Simulation summary

Compound  Space group  Case  Functional  Remark  Result
intermetallic Ti3MoCuNi  I4/mmm, tetragonal  biaxially strained by +2% in the (110) plane  PBEsol  -  atomic volume 14.4 Å³/atom
hafnium titanate  I4_1md, tetragonal  [001] axis strained uniaxially by +3.6%  HSE06  doubtful: two programs disagree under PBEsol  longest O bond length in the first coordination shell 2.119 angstrom
SrCaMgPSb  Cmc21  -  PET-OMAD-S (machine-learned potential)  -  shear modulus (VRH average) 25.90 GPa; VRH Young's modulus 63.81 GPa; isotropic Poisson ratio (VRH) 0.232; longitudinal wave speed cL in a polycrystal 4.514 km s⁻¹; S-wave velocity of the polycrystalline material 2.667 km s⁻¹; Debye temperature from elastic constants 290.4 K
intermetallic La2AgAu  R3m, rhombohedral  -  HSE06  -  formation enthalpy -0.36 eV per atom
niobium iron antimonide  F-43m, cubic  biaxially strained by -1% in the (001) plane  HSE06  -  calculated minimum direct band gap 2.106 eV
MnGa  Cmcm  +3.6% shear strain between [100] and [010]  r²SCAN  -  net magnetic moment μ 1.68 μ_B/atom
orthorhombic lanthanum indate  Pnma, orthorhombic  [100] axis strained uniaxially by -0.75%  r²SCAN0  -  calculated minimum direct band gap 5.639 eV; elastic strain energy 0.414 meV atom⁻¹; uniaxial normal stress (compression negative) -1.281 GPa
zirconium nickel copper silicide ZrNiCuSi2  I-4m2, tetragonal  -  LDA  -  elastic stiffness c33 302.8 GPa; elastic stiffness c44 110.1 GPa; isotropic Poisson ratio (VRH) 0.280; longitudinal wave speed cL in a polycrystal 6.808 km s⁻¹; S-wave velocity of the polycrystalline material 3.763 km s⁻¹; Debye temperature from elastic constants 526.5 K